An O atom (bonded to 3 In; 2.56 Å from the defect) at interstitial H (charge +1; as a hydroxyl; nearest metals In at 2.7 Å, In at 2.7 Å, In at 2.8 Å, In at 2.9 Å and In at 3.0 Å) in non-crystalline In-Ga oxide of metal composition In:Ga = 3:1 was studied in LAK on r²SCAN geometries (remark: such values missed their lab check; a learned potential made the glass; includes a lasting rearrangement of the glass), where its ¹⁷O NMR quadrupolar coupling parameter C_Q equals 3.78 MHz.